Simulation summary

Formula & Symmetry & Case & Method & Remark & Specific surface energy [J/m²] \\
\hline
ordered Ga$_{0.5}$Al$_{0.5}$Bi & R3m & (11$\bar{2}$0) surface plane, t$_{film}$ = 9.0 Å & N12 & doubtful: it includes the strain energy of another functional's geometry & 0.33 \\